First-principles data

When H8MnN4S4Sb2 in C2/c, #15 is calculated with r2SCAN+rVV10 and PBEsol+U, the highest infrared-active longitudinal optical mode frequency is 3427 cm-1.
When Cs2TlCl5 in Pnma is calculated with r2SCAN and r2SCAN+rVV10 (remark: has imaginary modes), the highest infrared-active longitudinal optical mode frequency is 279 cm-1.